Computed values

crystal; symmetry; system; theory; CQ(⁷³Ge) [MHz]; integrated spin magnetization in the atom's Voronoi volume [electrons]
rutile GeO2; P42/mnm; Mn_Ge, charge -1, spin 2, about D2h symmetry, nucleus: Ge with 6 O at 1.81 to 1.92 Å, 3.45 Å from the atom with the most spin, mean of 4 alike; r2SCAN on HSE06 geometries; 32.3; 0.005